First-principles data

Q: What does r2SCAN give for Mn2 Zn1 (space group I4/mmm, tetragonal)?
A: The energy of formation is -0.09 eV per atom.

Q: What does r2SCAN give for Ga2 Ta1 (space group Cmcm, orthorhombic)?
A: The colour CIELAB (L*) is 74, the colour CIELAB (a*) is 1, the colour CIELAB (b*) is -2 and the colour CIELAB (C*) is 2.